Calculated properties

Q: What does DFT-r2SCAN give for Nb2Se [C2/m]?
A: The interband ε_2 at 3 eV is 16 and the interband ε_2 at 5 eV is 11.

Task: estimate the DFT-r2SCAN result for CoPtSn4 [R-3m].
Answer: formation energy from the elements -0.2 eV atom⁻¹

Task: estimate the DFT-r2SCAN result for ScAu [No. 62].
Answer: wavelength of the dip in reflectivity 460 nm and reflectance at the dip 40 %

Q: What does r²SCAN+rVV10 give for Y5Sb3 [No. 62]?
A: The DOS at E_F is 0.67 per eV per atom.

Q: What does r²SCAN shifted to the HSE06 gap give for Ag8TeSe6 [No. 31]?
A: The long-wavelength refractive index is 3.54, the optical permittivity ε_opt is 12.5, the real part of the complex refractive index at 589 nm is 3.81, the long-wavelength birefringence is 0.864, the birefringence at a wavelength of 589 nm is 0.224 and the photon energy hν at the 1 per micron onset of direct absorption is 1.06 eV.

Task: estimate the r²SCAN+rVV10 result for LiBa2PaS5 [No. 36].
Answer: electric field gradient V_zz at Li 0.156 ×10²¹ V/m², EFG asymmetry parameter η at the Li site 0.70, absolute value of eQV_zz/h at the lithium nucleus 0.151 MHz, highest ν_NQR(Li) 0.081 MHz, electric field gradient V_zz at Pa 31.0 ×10²¹ V/m² and EFG asymmetry parameter η at the Pa site 0.57

Task: estimate the DFT-HSE06 result for Na2Cr2TiS6 [No. 12].
Answer: theoretical band gap E_g 1.8 eV

Q: What does DFT-r2SCAN give for Na10CaSn12 [No. 217]?
A: The pressure derivative of the band gap is 23.8 meV/GPa, the theoretical band gap volume deformation potential is -0.56 eV, the theoretical dE_g^dir/d ln V is -0.60 eV and the bulk modulus −V(∂P/∂V) is 23.6 GPa.